Q: What does rev-vdW-DF2 give for Sc in place of one Ni atom 2.1 Å below the Al/Ni-terminated NiAl(110) surface?
A: The vertical offset of Sc above the highest atoms of the clean substrate is -1.75 Å, the deviation of the scandium atom from the regular lattice position is 0.39 Å, the nearest-neighbor Sc–Ni distance is 2.55 Å, the nearest-neighbor Sc–Al distance is 2.66 Å, the Bader charge on Sc is 1.16 e and the maximum atomic displacement d_max in the host is 0.53 Å.